Computed values

- GeBi2Te4 in R-3m, W substituting for Bi, 1 in 8: rVV10 substitution energy E_sub 2.48 eV
- orthorhombic Ba₂InGa₃ in Fmmm, neutral In_Ga (site 1 of 2), 24-atom cell, from the pure elements: PET-OMat-S (machine-learned potential) defect formation energy 0.11 eV
- (101̄0) trigonal Sc₂Pt₃Sn surface in P3̄m1, 4.0 Å film: DFT (r2SCAN) ⟨dNN⟩ 2.639 Å, extent of the slab's atomic coordinates along the surface normal 2.803 Å, min. internuclear distance 2.510 Å
- Ta2NbAsP2 in Amm2, (010) surface, 19.9 Å film: vdW-DF3-opt1 D(E) averaged from about 0.2 eV below to about 0.2 eV above EF 0.309 states/eV per atom
- triclinic KAuBr₆ in P1̄, neutral V_Br (3-fold site), 32-atom cell, from the pure elements: DFT (r2SCAN) defect formation energy 1.45 eV
- tetragonal Zr₄NiCu in P4/mcc: EAM (force field) Voigt–Reuss–Hill shear modulus 31.79 GPa, modulus of elasticity (Hill average) 87.53 GPa, C11 138.2 GPa, C12 121.0 GPa, C13 96.72 GPa, C33 159.0 GPa
- chalcopyrite silver aluminum selenide, P_Se, 1 in 16: r²SCAN+D4 substitution energy E_sub 1.68 eV
- tetragonal MgPt₂Ni in I4/mmm: DFT (r2SCAN) D(E) averaged from about 0.2 eV below to about 0.2 eV above EF 0.685 states/eV per atom, ⟨vF⟩ 3.630 10⁵ m/s, DOS spin polarization near EF -61.04 %, max. atomic spin moment ms 1.047 μB
- rhombohedral FrCrSe₂ in R3m: DFT (PBEsol) C33 96.63 GPa, C44 25.40 GPa, max. atomic spin moment ms 3.013 μB, VRH Poisson's ratio 0.261, speed of sound (longitudinal, polycrystalline) 3.502 km s⁻¹, transverse sound velocity vt of the polycrystalline aggregate 1.992 km s⁻¹
- orthorhombic TaMn₂Co₃ in Cmmm: PBEsol+SOC net spin moment 1.62 μB per atom
- monoclinic Ca₃Y₃P₃Te₂S in Cm: DFT (LDA) (remark: doubtful: the gap is so narrow that the bands may be inverted) electron effective mass m* 0.27 m_e
- rhombohedral Sc₂SiTe in R3̄m, As_Si, 1 in 7: DFT (PBEsol) D(E) averaged from about 0.4 eV below to about 0.4 eV above EF 0.254 states/eV per atom
- orthorhombic La₂Zn₃AlGe₄ in C222, Si_Ge (site 1 of 3), 1 in 12: DFT (r2SCAN) length of lattice vector a 6.385 Å, unit-cell parameter b 6.429 Å, lattice parameter c 9.815 Å, average nearest-neighbor distance at the 4-coordinate dopant site 2.511 Å, atomic volume change ΔΩ/Ω0 -0.464 %
- (112̄0) trigonal InGa₃P₃Sb surface in P3m1, 6.0 Å film: PET-OMat-S (machine-learned potential) γ_surf 0.49 J m-2
- Na2Pd3O4 in Immm, neutral Na vacancy, 36-atom cell: DFT (PBEsol) (remark: doubtful) net spin magnetization integrated over the cell 0.199 μB, max. atomic spin moment ms 0.022 μB
- orthorhombic BaRu₂O₆ in Pbam: DFT (r2SCAN) calculated bandgap energy 0.00 eV